Calculated properties

Task: estimate the r2SCAN+rVV10 result for monoclinic MnSb2Se4 in C2/m.
Answer: K0 29 GPa

Q: What does DFT (r2SCAN) give for olivine-type ScLiSiO4?
A: The formation energy of a surface O vacancy is 5.72 eV.